Calculations on Si substituting for In (site 1 of 2) in In2GaAs3 in P3m1 (1 in 8) with PBE yield a lattice parameter a of 4.261 Å, a lattice parameter c of 10.38 Å, a mean dopant–neighbour distance over the 4 closest atoms of 2.447 Å and a relative change in volume per atom of -1.545 %.
Calculations on a neutral zirconium monovacancy in trigonal HfZrTiN3 in P3m1 (24-atom cell) with PBE yield an electronic DOS in a window of about ±0.4 eV centered on the Fermi energy of 0.323 states/eV per atom.